formula & symmetry & case & functional & min. optical phonon freq. at Γ (imag. as negative) [1/cm] \\
\hline
Cu3Au-type HfRh$_3$ & - & - & PET-OMat-S (machine-learned potential) & 124.5 \\
HfSiO4 & I-4m2 & - & SevenNet-l3i5 (machine-learned potential) & 101.6 \\
In$_4$Ga$_3$ScN$_8$ (indium gallium scandium nitride) & No. 6 & - & MACE-MPA-0 (machine-learned potential) & 65.73 \\
SnGe$_7$Pb$_4$ & No. 8 & - & PET-MAD-S 1.6 (machine-learned potential) & 23.38 \\
Ru3Rh & P-6m2 & -1.5% biaxial strain in the (0001) plane, other dimensions held & PET-MAD-S 1.6 (machine-learned potential) & 120.7 \\
Na$_3$SbS$_3$ & No. 161 & - & PET-OMAD-S (machine-learned potential) & 62.92 \\
Ge & No. 63 & - & r²SCAN & 32.93 \\
half-Heusler HfPtGe & F-43m & - & PET-OMat-S+D3(BJ) (machine-learned potential) & 169.1 \\
CSi$_3$ & No. 115 & - & GGA-PBEsol & 178.3 \\
Ga$_4$PbSi (gallium lead silicide) & No. 160 & - & MACE-MPA-0 (machine-learned potential) & 34.47 \\
SiGe & No. 40 & - & MACE-MPA-0 (machine-learned potential) & 83.60 \\
Li$_2$H$_2$SbCl & No. 6 & - & PET-OMat-S (machine-learned potential) & -1212 \\